HSEsol gives a V_{Ti}⁰ center (14-fold site) in Ti₃InO (titanium indium oxide) [#63] (supercell of 30 atoms) an average DOS within approximately ±0.4 eV of the Fermi level of 0.481 states/eV per atom. PBEsol+DMFT gives the (110) facet of Y₂CoAg intermetallic [#123] (film thickness 7.1 Å) a largest screened d-shell local moment in the paramagnetic phase of 0.260 Bohr magnetons, a largest instantaneous d-shell moment m_inst of 1.500 Bohr magnetons and a ratio of the quasiparticle effective mass to the band mass of 1.129. hybrid DFT (HSE06) gives a Zn_{In} center in TaRu₂In intermetallic [#123] (1 of 8 replaced) a computed E_LUMO − E_HOMO of 0.000 eV. DFT (PBEsol) predicts that the (101) facet of SrRuGa intermetallic [#129] (film thickness 11.3 Å) has a surface energy γ of 1.10 J/m².